## gas-phase dissociative electron attachment e⁻ + NiCl2(NCMe) → NiCl(NCMe)⁻ (rearranged) + Cl, NCMe: acetonitrile
CCSD(T)//ωB97X-D3(BJ) results
remark: not checked against measurements; a large triples correction
thermochemical threshold energy at 0 K: 1.17 eV